Calculated properties

DFT-LDA gives the (0001) surface of Mg3YCu3 [P63/m] (4.4 Å film) a density of states within about 0.2 eV of the Fermi level of 0.719 states/eV per atom.

PET-OMat-S (machine-learned potential) predicts that HfNbAg2Ge4 [Imma] has an energy of formation of -0.20 eV per atom.

DFT-LDA predicts that a neutral native Ga interstitial ($\mathrm{Ga_{i}}$) in monoclinic Ga$_2$Al$_2$AsSb$_3$ [Cm] (48-atom supercell) has a computed gap between filled and empty levels of 0.000 eV.

DFT (PBEsol) gives NbRh4Al5 [P4/mmm] (remark: without LO-TO splitting) a top optical phonon of 407 cm⁻¹.

rVV10 gives a neutral W vacancy defect ($\mathrm{Va_{W}}$) (site 3 of 3) in monoclinic W$_3$VS$_5$Se$_3$ [Pm] (24-atom supercell, referenced to the pure elements) a defect formation energy of 4.59 eV.

DFT-LDA predicts that a (010)-oriented film of TaPt$_2$Si$_3$ (around 9 Å in thickness, indices relative to the ordered structure's axes, outermost Ta exchanged for Hf) has a density of states within about 0.2 eV of the Fermi level of 0.575 states/eV per atom.

rVV10 gives a free-standing 2D crystal of trigonal InGeTe$_3$ [P$\bar{3}$1m] (1-layer) an energy of formation of -0.05 eV per atom.

SG4 gives Sc8P4Se3S [Fmm2] a density of states within about 0.4 eV of the Fermi level of 0.374 states/eV per atom.